Within HSE06, an O vacancy with 2 N in place of 2 O beside it near the interface of orthorhombic HfO2(100) on amorphous SiO2 (0.7 Å into the orthorhombic HfO2 from interface 1) (remark: one site in one model; the defect moves or rebonds away from this site; this method missed its lab check) is found to have a Fermi contact coupling of 177Hf at the atom carrying the most spin, charge state -1 of 187.3 MHz.